Calculated properties

| crystal | symmetry | case | method | result |
|---|---|---|---|---|
| CoAl2 | Cmcm, #63 | - | DFT-PBEsol | DOS near E_F (about ±0.2 eV) 0.457 states/eV per atom; shear modulus (VRH average) 65.48 GPa; polycrystalline Young's modulus (Hill) 171.4 GPa; unscreened plasma energy averaged over polarisation directions 4.312 eV; orientationally averaged ρλ figure of merit 13.06 10⁻¹⁶ Ω m²; Poisson's ratio (Voigt–Reuss–Hill average) 0.309 |
| CoNi2Ga | P4/mmm, #123 | uniaxial [001] strain of -1% | DFT-r2SCAN | V/N 11 Å3/atom |